Within DD-r2SCANH with spin-orbit coupling, LuLi3O3 (P21/m, monoclinic) is found to have an offset of the lowest direct gap above the band gap computed with DD-r²SCANH of 0.00 eV. Within DD-r2SCANH with spin-orbit coupling, Ta2Sn3Zn2O13 (P-1, triclinic) is found to have an offset of the lowest direct gap above the band gap computed with DD-r²SCANH of 0.02 eV. Within DD-r2SCANH, silica (P212121, orthorhombic) is found to have an offset of the lowest direct gap above the band gap computed with DD-r²SCANH of 0.00 eV. Within DD-r2SCANH with spin-orbit coupling, HfNiGe (F-43m) is found to have an offset of the lowest direct gap above the band gap computed with DD-r²SCANH of 0.76 eV. Al3Ga5GeO14 (R3, rhombohedral) was studied in DD-r2SCANH with spin-orbit coupling, where its offset of the lowest direct gap above the band gap computed with DD-r²SCANH equals 0.08 eV. Within DD-r2SCANH with spin-orbit coupling, Al4Zn7Cd3Se15 (Cm, monoclinic) is found to have an offset of the lowest direct gap above the band gap computed with DD-r²SCANH of 0.03 eV. Sb2SiO5 (Cmc21) was studied in DD-r2SCANH with spin-orbit coupling, where its offset of the lowest direct gap above the band gap computed with DD-r²SCANH equals 0.09 eV. Within DD-r2SCANH with spin-orbit coupling, IrSiTe (P21/c, monoclinic) is found to have an offset of the lowest direct gap above the band gap computed with DD-r²SCANH of 0.22 eV.